According to r²SCAN on HSE06 geometries, S on Si's site next to Zn on Si's site in diamond cubic Si in Fd-3m (charge +1, spin 1/2, about Cs symmetry, nucleus: Si with 4 Si at 2.36 to 2.37 Å, 3.83 Å from the atom with the most spin, mean of 2 alike) (remark: probably depends on the cell's size; the isotropic part lacks core polarization) has an isotropic HFCC of ²⁹Si of -10.3 MHz and a silicon-29 dipolar hyperfine coupling constant (A∥ − A_iso)/2 of -3.91 MHz.